According to HSE06, D022 HfGa3 (I4/mmm) has a DOS within ~0.4 eV of E_F of 0.223 states/eV per atom.
According to HSE06, a neutral He interstitial in Mn3PtN (P-4m2) (40-atom cell) has a net spin magnetisation per cell of 1.877 μ_B and a maximum spin magnetic moment on a single atom of 3.513 μ_B.